{"formula": "Sc5As3", "sg": "P63/mcm", "case": "neutral scandium-site vacancy (15-fold site), 48-atom cell", "xc": "r²SCAN+SOC", "electronic density of states near the Fermi level (within about 0.4 eV) [states/eV per atom]": 0.723}
{"formula": "Ti2KF7", "sg": "Cmmm", "xc": "GGA-PBEsol", "electronic density of states near the Fermi level (within about 0.4 eV) [states/eV per atom]": 0.368, "spin polarisation in the vicinity of the Fermi level [%]": 97.51, "largest on-site spin moment [μB]": 0.774}
{"formula": "CaCs4F5", "sg": "I4/m", "case": "neutral cesium-site vacancy, 30-atom cell", "xc": "r²SCAN", "electronic density of states near the Fermi level (within about 0.4 eV) [states/eV per atom]": 0.153}
{"formula": "Al3Pt4ScLa2", "sg": "P-4m2", "case": "neutral scandium antisite on the platinum site (site 1 of 3), 30-atom cell", "xc": "r²SCAN", "electronic density of states near the Fermi level (within about 0.4 eV) [states/eV per atom]": 0.705}
{"formula": "Sn3AuPt4Ca2", "sg": "C222", "case": "zinc atom occupying a tin lattice site (5-fold site), 1 in 9", "xc": "HISS", "electronic density of states near the Fermi level (within about 0.4 eV) [states/eV per atom]": 0.319}
{"formula": "ScY2As2", "sg": "P4/mbm", "case": "aluminum atom occupying an arsenic lattice site, 1 in 12", "xc": "r²SCAN", "electronic density of states near the Fermi level (within about 0.4 eV) [states/eV per atom]": 0.641}
{"formula": "Bi4Au2Rh", "sg": "C2/m", "case": "neutral bismuth antisite on the rhodium site, 28-atom cell", "xc": "GGA-PBEsol", "electronic density of states near the Fermi level (within about 0.4 eV) [states/eV per atom]": 0.476}
{"formula": "FeAlSi", "sg": "I4mm", "case": "neutral Si vacancy, 27-atom cell", "xc": "GGA-PBEsol", "electronic density of states near the Fermi level (within about 0.4 eV) [states/eV per atom]": 0.289, "spin polarisation in the vicinity of the Fermi level [%]": 49.08, "total magnetic moment per cell [μB]": 5, "largest on-site spin moment [μB]": 0.767}
{"formula": "FeNi3", "sg": "P63/mmc", "xc": "r²SCAN", "electronic density of states near the Fermi level (within about 0.4 eV) [states/eV per atom]": 0.634, "spin polarisation in the vicinity of the Fermi level [%]": -59.45, "largest on-site spin moment [μB]": 3.192, "lab value": "FeNi3 (Pm-3m): ordered moment = 3 μB (for Fe, ordered alloy, approximate value, neutron scattering)"}
{"formula": "MoW3Ta2N6", "sg": "P3m1", "case": "neutral tantalum antisite on the molybdenum site, 48-atom cell", "xc": "HSE06", "electronic density of states near the Fermi level (within about 0.4 eV) [states/eV per atom]": 0.429}
{"formula": "Sc2Rh4Cu2B", "sg": "I4/mmm", "case": "neutral Sc-on-Rh antisite, 36-atom cell", "xc": "r²SCAN+rVV10", "electronic density of states near the Fermi level (within about 0.4 eV) [states/eV per atom]": 0.261}
{"formula": "YSi3", "sg": "I4/mmm", "case": "Sn substituting for Si (site 2 of 2), 1 in 24", "xc": "r²SCAN", "electronic density of states near the Fermi level (within about 0.4 eV) [states/eV per atom]": 0.345}
{"formula": "Ga4PtY", "sg": "P21/m", "case": "neutral yttrium antisite on the gallium site (5-fold site), 24-atom cell", "xc": "GGA-PBEsol", "electronic density of states near the Fermi level (within about 0.4 eV) [states/eV per atom]": 0.317}
{"formula": "SnInAg", "sg": "F-43m", "xc": "r²SCAN", "remark": "doubtful", "electronic density of states near the Fermi level (within about 0.4 eV) [states/eV per atom]": 0.321}
{"formula": "Ni3Pt3Mo", "sg": "P63/m", "xc": "GGA-PBEsol", "electronic density of states near the Fermi level (within about 0.4 eV) [states/eV per atom]": 1.007, "G_VRH [GPa]": 74.70, "Hill Young's modulus E_H [GPa]": 204.9, "stiffness matrix element C11 [GPa]": 377.0, "stiffness matrix element C12 [GPa]": 224.9, "stiffness matrix element C13 [GPa]": 195.6}
{"formula": "B2 FeCo", "xc": "LDA", "electronic density of states near the Fermi level (within about 0.4 eV) [states/eV per atom]": 1.073, "spin polarisation in the vicinity of the Fermi level [%]": -65.54, "largest on-site spin moment [μB]": 2.595, "lab value": "ordered moment = 2.8 μB (for Fe, ordered alloy, approximate, neutron diffraction and magnetization)"}